DFT results

Task: estimate the DFT-PBEsol result for CuLa2O6V in P4/mmm.
Answer: net magnetization 0.08 μB per atom

Task: estimate the DFT-PBE result for CaRuO3 in I4/mcm.
Answer: net magnetization 0.37 μB per atom

Task: estimate the DFT (LDA) result for NiMn2S4 in Fd-3m.
Answer: net magnetization 0.65 μB per atom

Task: estimate the DFT-r2SCAN result for CrGaMg2O5 in P63/mmc.
Answer: net magnetization 0.33 μB per atom

Q: What does WC+SOC give for CoTi in Pm-3m (at the lattice parameters of CoFe) (remark: doubtful)?
A: The net magnetization is 0.00 μB per atom.

Task: estimate the DFT-PBE result for NbMoO5 in Amm2 (-1.5% uniaxial strain along [001], other dimensions held).
Answer: net magnetization 0.08 μB per atom

Q: What does DFT (LDA) give for FeSe in P63/mmc?
A: The net magnetization is 0.79 μB per atom.

Task: estimate the DFT-PBEsol result for CoCuNi2 in C2/m (under biaxial strain of -2% in the (001) plane).
Answer: net magnetization 0.68 μB per atom

Q: What does DFT-r2SCAN give for N2VZr in P4/mmm?
A: The net magnetization is 0.54 μB per atom.

Task: estimate the PBE0 result for CaFeOS in Cmc21 (pressure: 4 GPa).
Answer: net magnetization 0.00 μB per atom

Q: What does DFT-PBEsol give for AlFeLa2O6 in Fm-3m (pressure: 12 GPa) (remark: doubtful: the cells may be in different spin or electronic states, so their differences needn't come from the stated change)?
A: The net magnetization is 0.10 μB per atom.

Q: What does DFT-r2SCAN give for LiScFe2O4 in P4/mmm?
A: The net magnetization is 0.83 μB per atom.